Calculated properties

We ran a collision-limit estimate on r2SCAN-D4//PBE0-D3(BJ) on the gas-phase reaction SiCl3I → SiCl2I + Cl (remark: not checked against measurements) and found that its upper limit of log10 k∞ (k∞ in s⁻¹) at 200 °C is -29.4, its upper limit of log10 k∞ (k∞ in s⁻¹) at 300 °C is -21.2 and its upper limit of log10 k∞ (k∞ in s⁻¹) at 400 °C is -15.5. When the gas-phase reaction TiCl4 → TiCl3 + Cl is calculated with a collision-limit estimate on ωB97M(2)//PBE0-D3(BJ) (remark: not checked against measurements), the upper limit of log10 k∞ (k∞ in s⁻¹) at 200 °C is -24.2, the upper limit of log10 k∞ (k∞ in s⁻¹) at 300 °C is -17.0 and the upper limit of log10 k∞ (k∞ in s⁻¹) at 400 °C is -11.9.